the reaction Mo((CH3)3CN)2Cl2* → Mo(CH3C(CH2)(CH3)N)((CH3)3CN)Cl2* + H* on Mo(110) precovered with 5.7 CH3 per nm², 1.75 nm² cell by RPBE//rev-vdW-DF2 → transition-state energy relative to the gas-phase reactant 2.62 eV, ΔE_a,app (covered − clean), with gas-phase reference states 4.08 eV
reaction Ir(cod)(Cp)* → Ir(cod)* + (Cp)* on Ir(111) precovered with 1.2 (Cp) per nm², 1.61 nm² cell, cod: 1,5-cyclooctadiene by RPBE//rev-vdW-DF2 (remark: any barrier to entering the layer is left out; DFT didn't follow the whole path) → transition-state energy relative to the gas-phase reactant 1.97 eV
reaction Rh(CH2CHCHCH2)(Cp)* → Rh(CH2CHCHCH2)* + (Cp)* on Rh(211) precovered with 7.9 O per nm², A = 1.78 nm² by RPBE//rev-vdW-DF2 (remark: the layer rearranges into a higher form than its reference, and a lower one may exist; the saddle is mainly another motion than the bond's breaking) → transition-state energy relative to the gas-phase reactant 1.13 eV
RuOF4* → RuOF3* + F* on Ru(0001) already carrying 13.8 × 10¹⁴ Al adatoms/cm², A = 1.02 nm² by rev-vdW-DF2 (remark: this method missed its lab check on clean surfaces' barriers; further bonds break past the saddle) → transition-state energy relative to the gas-phase reactant -7.60 eV, ΔE_a,app (covered − clean), with gas-phase reference states -3.24 eV